{"formula": "platinum silicide (Pt2Si)", "sg": "#139", "case": "+2.4% biaxial strain in (100), no Poisson relaxation", "xc": "MS1", "density of electronic states g(E) within roughly 0.2 eV on either side of the Fermi level [states/eV per atom]": 0.249, "avg. Fermi velocity vF [10⁵ m/s]": 10.53, "strain energy [meV/atom]": 25.77, "avg. in-plane stress (+ = tension) [GPa]": 10.64}
{"formula": "Ti3TaSi2Ge2", "sg": "#47", "xc": "MS1", "density of electronic states g(E) within roughly 0.2 eV on either side of the Fermi level [states/eV per atom]": 0.532}
{"formula": "Au2In3Ag intermetallic", "sg": "#160", "xc": "mBEEF", "density of electronic states g(E) within roughly 0.2 eV on either side of the Fermi level [states/eV per atom]": 0.316}
{"formula": "Ga3AlNAs3", "sg": "Amm2", "xc": "SCAN+rVV10", "density of electronic states g(E) within roughly 0.2 eV on either side of the Fermi level [states/eV per atom]": 0.090}